Computed values

With EAM (force field), we obtain for Mg8NiPd5Cu2 (P2/m, monoclinic) (remark: doubtful: this method may have relaxed the cell to another structure than the given one) an energy of mixing ΔE_mix (reference states: Mg4Pd3Cu and Mg4Ni3Cu, both in space group R-3m) of 2.387 meV atom⁻¹.